Calculated properties

Within ωB97X-D3(BJ), gaseous Hf(NHMe)(OMe)3 (name: trimethoxo(methylamido)hafnium) is found to have a Hirshfeld charge of the hafnium atom of 0.84 e, a Hirshfeld charge on the methylamido ligand of -0.18 e and a charge on each OCH3 ligand (Hirshfeld) of -0.21 e. Within ωB97X-D3(BJ), gaseous HfCl3(OSiH3)⁺ (doublet, cation of: trichloro(siloxo)hafnium) is found to have a Hirshfeld charge of the hafnium atom of 0.79 e, a Hirshfeld charge q(Cl) per atom of -0.11 e, a Hirshfeld charge on the siloxo ligand of 0.55 e, a Hirshfeld atomic spin population of hafnium of 0.00, a Hirshfeld spin population on each Cl atom of 0.00 and a Hirshfeld spin population on the siloxo ligand of 0.99. Within ωB97X-D3(BJ), gaseous HfCl4(NMe3)⁺ (doublet, in loosely held pieces, cation of: tetrachloro(trimethylamine)hafnium) is found to have a Hirshfeld charge of the hafnium atom of 0.67 e, a lowest Cl Hirshfeld atomic charge of -0.15 e, a most positive stockholder (Hirshfeld) charge of any Cl atom of -0.11 e, a Hirshfeld atomic spin population of hafnium of 0.00 and a Hirshfeld spin population on each Cl atom of 0.00. gaseous HfCp2Me2⁻ (doublet, anion of: bis(cyclopentadienyl)dimethylhafnium) was studied in ωB97X-D3(BJ) (remark: more diffuse functions might bind the anion more; the ion is at best metastable), where its Hirshfeld charge of the hafnium atom equals 0.43 e, its sum of Hirshfeld atomic charges over each C5H5 ligand equals -0.36 e, its Hirshfeld partial charge on each Me ligand equals -0.36 e, its Hirshfeld atomic spin population of hafnium equals 0.48, its Hirshfeld spin population on each cyclopentadienyl ligand equals 0.22 and its Hirshfeld Nα − Nβ for each methyl ligand equals 0.04. gaseous Hf(MeCp)(NMe2)⁻ (doublet, anion of: (dimethylamido)(methylcyclopentadienyl)hafnium) was studied in ωB97X-D3(BJ), where its Hirshfeld charge of the hafnium atom equals 0.05 e, its methylcyclopentadienyl ligand charge (Hirshfeld) equals -0.58 e, its Hirshfeld charge on the NMe2 ligand equals -0.47 e, its Hirshfeld atomic spin population of hafnium equals 0.78, its Hirshfeld spin on the C₅H₄Me ligand equals 0.22 and its NMe2 Hirshfeld spin population equals 0.00. gaseous Hf(NMe2)(OEt)⁻ (doublet, anion of: (dimethylamido)(ethoxo)hafnium) was studied in ωB97X-D3(BJ) (remark: more diffuse functions might bind the anion more), where its Hirshfeld charge of the hafnium atom equals -0.20 e, its Hirshfeld charge on the NMe2 ligand equals -0.42 e, its net charge on the OC2H5 ligand from Hirshfeld population analysis equals -0.38 e, its Hirshfeld atomic spin population of hafnium equals 0.97, its NMe2 Hirshfeld spin population equals 0.03 and its Hirshfeld spin on the OEt group equals 0.01. gaseous HfH(NMe2)2⁻ (singlet, anion of: bis(dimethylamido)hydridohafnium) was studied in ωB97X-D3(BJ), where its Hirshfeld charge of the hafnium atom equals 0.02 e, its Hirshfeld charge of the lone H atom attached to the central Hf atom equals -0.26 e, its algebraically smallest sum of Hirshfeld atomic charges over one N(CH₃)₂ ligand equals -0.41 e and its most positive Hirshfeld (stockholder) charge on a coordinated N(CH₃)₂ group equals -0.35 e. Within ωB97X-D3(BJ), gaseous Hf(EtCp)(NMe2) (name: (dimethylamido)(ethylcyclopentadienyl)hafnium) is found to have a Hirshfeld charge of the hafnium atom of 0.33 e, a stockholder (Hirshfeld) charge on the ethylcyclopentadienyl ligand of -0.11 e and a Hirshfeld charge on the NMe2 ligand of -0.21 e.